Computed values

compound; symmetry; system; theory; strain energy per atom [meV per atom]; mean biaxial stress (tension positive) [GPa]
AgZnVO4; I-4; -0.8% biaxial strain in the (100) plane; r2SCAN; 0.404; -0.532